Computed values

According to the study of a defect (r2SCAN, against HSE06's band edges), Ga on Sn's site in orthorhombic ZnSnN2 [Pna21] has a defect formation energy at mid-gap under the most favorable growth conditions of 1.36 eV and an E_form (lowest-energy defect site, midgap EF, growth conditions favouring the defect) of 1.36 eV. At the the study of a defect (r2SCAN, against HSE06's band edges) level, interstitial Ni in cubic CdZn₃S₄ [P-43m] shows a defect formation energy at mid-gap under the most favorable growth conditions of 1.67 eV and an interstitial formation energy at mid-gap (elemental reference) of 1.67 eV. According to the study of a defect (r2SCAN, against HSE06's band edges), an Au dopant on a Mg site in monoclinic MgBe₂S₃ [Cc] has a defect formation energy at mid-gap under the most favorable growth conditions of 0.64 eV. At the the study of a defect (r2SCAN+rVV10, against HSE06's band edges, with one trapped carrier's self-interaction removed) level, an As dopant on a S site in orthorhombic Cd₄SeS₃ [Pmn2₁] shows a defect formation energy at mid-gap under the most favorable growth conditions of 1.17 eV.